Simulation summary

At the r2SCAN level, the (0001) facet of β-cobalt oxide hydroxide (without spin polarization) shows a surface energy per unit area of 0.7 J m-2. At the r2SCAN+U+rVV10 level, In₂V₂O₇ [C2/m, monoclinic] shows a ΔE_f of -2.2 eV per atom. According to HSE06+D3, BiAsSe₃ [Pnma, orthorhombic] has a calculated E_g (direct) of 1.20 eV, a calculated electronic band gap E_g with SOC included of 0.84 eV, a calculated density of 7.00 g/cm3 and an energy above the convex hull of competing phases of 25 meV per atom. At the band alignment in G0W0 (on r2SCAN's bands) level, the (112̄0) facet of CdAlBiTe [R3m, rhombohedral] shows an ionisation potential of the most stable crystal face from one-shot GW of 5.41 eV and a one-shot GW electron affinity at the most stable facet of 4.62 eV. According to an estimate of Ce³⁺'s light (r2SCAN+U ΔSCF and a learned potential's force constants), K2NiF4-type C2S has an estimated Stokes shift for trivalent cerium of 0.56 eV and a predicted full width at half maximum of each of the two Ce³⁺ emission sub-bands at 300 K of 306 meV. At the PBEsol level, Y3Ga5O12 [Ia-3d] shows a net magnetic moment μ of 0.0 μB per atom. At the r2SCAN level, NiRh8 [I4/mmm] shows a net magnetic moment μ of 0.0 μB per atom. According to r2SCAN+rVV10, Nb₄SiTe₄ [Pbam, orthorhombic] has an average volume per atom of 26 Å³ per atom. At the r2SCAN+rVV10 level, Pb₂₇AuTi₂O₃₃ [P1, triclinic] (remark: the magnetic order is undecided) shows a largest site-resolved magnetic moment of 0.35 μB, a saturation magnetic polarisation J_s of 0.01 T and an E(lowest non-FM order) − E(FM) of 0.0 meV per magnetic atom. According to r2SCAN, Na in an interstitial position in w-aluminium nitride (remark: may include the filling of a band) has an interstitial sodium binding energy of -7.61 eV and an insertion voltage for a single Na atom of -7.61 V. At the r2SCAN level, Ba3AuIn [Pnma] (slab: large) shows a r²SCAN adsorption energy of H of -0.79 eV. According to r2SCANh, Cu₂₄Ta₈Se₃₁S [R3m, rhombohedral] has an average volume per atom of 23 Å³ per atom. At the HSE06 level, CdGaAsS [R3m] shows a net magnetic moment μ of 0.0 μB per atom. According to r2SCAN+rVV10, the (100) facet of Tl₂MnCl₄ [P2₁/m, monoclinic] has a surface energy per unit area of 0.2 J m-2. At the r2SCAN level, Mg₈Hg₃RhS₁₂ [P1, triclinic] shows a calculated density of 3.81 g/cm3, an energy above the convex hull of competing phases of 117 meV per atom and a crystal binding energy relative to isolated atoms of 3.45 eV per atom. According to HSE06, Ag4GaIr3(SO4)8 [C2/m] has a calculated electronic band gap E_g with SOC included of 3.64 eV, a calculated density of 4.85 g/cm3 and an energy above the convex hull of competing phases of 0 meV per atom.